Simulation summary

Within HSE06 ΔSCF on r²SCAN+rVV10 geometries, a V atom (in C4H13N2OV; bonded to 2 N and O, and to O of the surface) of the adsorbed product of the step O-V(NMe2)3* + H2O → O-V(NMe2)2(OH)* + HNMe2 (earlier: V(NMe2)4 binds at O-H and loses NMe2 as HNMe2) on α-cristobalite SiO2(101) with 4.9 single silanols per nm² (coverage 0.61 per nm²) (remark: its lab check passed, but had no case like this; its calibration, in a metal, may not carry over; the product may have lower forms; less sure, as electrons probably drifted into a level that the hole pulls down; about the mean of a spin-split line; less sure for a transition metal in a compound) is found to have a V 2p3/2 binding energy (referenced to the vacuum level of the adsorbate-free surface, calibrated to one measured line) of 520.37 eV. Mo_i in trigonal V2N (space group P-31m) was studied in PBEsol on r²SCAN geometries (remark: not checked against measurements), where its solution energy of Mo relative to bulk Mo equals 6.37 eV.